First-principles data

[r²SCAN] S on the Ti site at the (131) twin boundary in C54 TiSi2, replacing Ti at 0.7 Å from the GB plane, one solute per 0.73 nm² of boundary, axes chosen so that a < b < c (remark: not checked against measurements; the solute relaxes over 1 Å off that site): energy change on moving the solute from a substitutional site in bulk TiSi2 to the segregation site = -0.79 eV